{"compound": "Sr₄Sn₂MoO₁₀", "space_group": "P2₁/c", "method": "r²SCAN", "largest atomic moment [μB]": 0.95, "magnetisation [T]": 0.00, "lead of parallel spins over the best other order [meV per magnetic atom]": -65}
{"compound": "WCoB₃", "space_group": "Cmcm", "method": "r²SCAN", "magnetic moment [μB per atom]": 0.00}